Calculated properties

PBEsol predicts that Si: silicon with 2 Cu and 1 H added, in charge state −1, structure 63d22e has an energy referenced to the starting point of 0.13 eV.